Calculated properties

r2SCAN predicts that yttrium oxyorthosilicate in P2_1/c, #14 (at 600 K) has an intragrain lattice thermal conductivity along a for a grain size of 100 nm of 1.5 W/m-K, a lattice thermal conductivity along the b axis within a single 100 nm grain of 1.8 W/m-K and a single-grain lattice thermal conductivity κ_l (c axis, 100 nm grain) of 1.8 W/m-K. r2SCAN+U predicts that cobalt hydroxybromide in C2/m, #12 has a heat of formation of -1.14 eV atom⁻¹. r2SCAN predicts that ordered Ga0.5Al0.5P in R3m, #160 has a specific heat (300 K) of 0.534 J g⁻¹ K⁻¹. r2SCAN with spin–orbit coupling gives conduction-band electrons in AgHgPS4 in Pc, #7 a maximum PF/τ at 300 K with a Seebeck coefficient of at least 100 μV/K in magnitude of 2.2 ×10¹⁰ W/(m K² s), a maximum PF/τ at 600 K with a Seebeck coefficient of at least 100 μV/K in magnitude of 6.0 ×10¹⁰ W/(m K² s) and a maximum PF/τ at 900 K with a Seebeck coefficient of at least 100 μV/K in magnitude of 13 ×10¹⁰ W/(m K² s).